When the reaction [C2H3O2]* + Ru(tmm)(CO)3 → [C2H3O2]Ru(tmm)(CO)2* + CO (Ru(tmm)(CO)3 = tricarbonyl(trimethylenemethane)ruthenium) at a full inhibitor layer of acetic acid (bound by AcOH + OH* → C2H3O2* + H2O; 0.7 per nm²) on methylated amorphous SiO2 (a model of SiOCH), with 2.8 Si-CH3 and 1.4 OH per nm² (1.45 nm² cell, gas at 10 Pa) is calculated with transition-state theory on ωB97M-V//r²SCAN+rVV10 (remark: not checked against measurements; an unconfirmed saddle; one patch of a glass that a learned potential made; the slab may have a lower form; with estimated vibrations), the log10(k/s⁻¹) from the adsorbed state at 250 °C is -5.3.
We ran PBE0-D3(BJ)//ωB97X-D3(BJ) on the gas-phase dissociative ionization e⁻ + Hf(NEtMe) → Hf + NEtMe⁺ (rearranged) + 2 e⁻ (remark: not checked against measurements; an atom's spin-orbit lowering may be too small) and found that its thermodynamic threshold (T = 0 K) is 9.12 eV.
When an O atom (bonded to 2 In and 2 Zn; 2.94 Å from the defect) at interstitial H (charge -1; as a hydroxyl; nearest metals In at 2.3 Å, In at 2.5 Å, Zn at 2.5 Å, In at 2.6 Å and In at 2.8 Å) in In-Ga-Zn oxide (amorphous, 4:2:3 metal atomic ratio) is calculated with DFT-r2SCAN (remark: such values missed their lab check; a learned potential made the glass; metals trap two of the electrons, and in HSE06 such forms are almost never as stable as charge +1), the C_Q (e²qQ/h) of ¹⁷O is 3.14 MHz and the η (EFG) is 0.44.
We ran transition-state theory on optB88-vdW//r²SCAN+rVV10 on MoCl5 adsorbed on a full inhibitor layer of butylamine (bound by BuNH2 → C4H10N* + ½ H2; 6.1 per nm²), less one molecule per cell, on clean tungsten (110) surface (cell footprint 1.48 nm², gas pressure set to 10 Pa) (remark: not checked against measurements; it binds more strongly between the inhibitors; the adsorbed precursor is ionized, so this holds only at about one per cell; with estimated vibrations) and found that its log₁₀ of the equilibrium fractional surface coverage of the undissociated molecule at 400 °C, reactions excluded is -0.9.